{"formula": "freestanding (100)-oriented tetragonal Hf0.5Zr0.5O2 (P42/nmc) thin film with a thickness of 8 cation layers", "case": "indexed with a 3.6 × 3.6 × 5.2 Å unit cell, Hf and Zr alternating plane by plane, on every face 1 × (3 O substituted by 2 N) per 37 Å² cell", "xc": "r2SCAN+rVV10", "remark": "not checked against measurements; it may have no barrier to the lower form; only metastable", "average bond length d_avg in cation layer 7 counted from the side where the vacuum level is higher [Å]": 2.171, "average bond length d_avg in cation layer 8 counted from the side where the vacuum level is higher [Å]": 2.069}